DFT results

Calculations on trigonal As1 Hg1 P1 in #156 with PET-MAD-S 1.6 (machine-learned potential) yield a formation energy from the elements of 0.06 eV/atom.
Calculations on the (110) cubic Cu2 Mg1 Sc1 surface in #225 (8.9 Å thick layer) with PBEsol yield a theoretical band-gap energy of 0.00 eV.
With r2SCAN, we obtain for a neutral tin-site vacancy (VSn) (site 3 of 3) in tetragonal Ir3 La2 Pt1 Sn4 in #115 (supercell size: 30 atoms, reference: pure elements) a formation energy E_f of 2.55 eV.
Calculations on Rh2PtIn in I4/mmm with PBEsol yield a lowest Γ-point phonon frequency excluding acoustic modes (imaginary reported as negative) of 121.7 1/cm.
Calculations on Ge substituting for Sn in Cu2ZnSnS4 in Pmn21 (1 in 4) with PBEsol (remark: doubtful) yield a theoretical largest energy gap near the Fermi level of 0.505 eV.
Calculations on monoclinic Hf2 Te1 in #12 with rev-vdW-DF2 (remark: doubtful: it includes the strain energy of another functional's geometry) yield a formation energy from the elements of -0.47 eV/atom.
Calculations on hexagonal Ga1 Rh1 Zr1 in #189 with vdW-DF2 (remark: doubtful: it includes the strain energy of another functional's geometry) yield a formation energy from the elements of -0.66 eV/atom.
With PBEsol, we obtain for trigonal As1 Ba3 P1 S8 in #156 (remark: doubtful: the cell and its end members may not have kept one structure) a ΔH_mix relative to Ba₃P₂S₈ (P-3m1) and Ba₃As₂S₈ (P-3m1) of 1.933 meV/atom.